ordered W<sub>0.6</sub>Mo<sub>0.4</sub>S<sub>2</sub>, neutral W<sub>Mo</sub> (site 1 of 2) in a sheet, supercell size: 30 atoms / BLYP / electron affinity 3.66 eV